Calculated properties

## Li₈H₆O₆BrCl (space group Pm)
PBE results
energy of mixing from Li4H3O3Br and Li4H3O3Cl in the P21/m structure: 1.160 meV/atom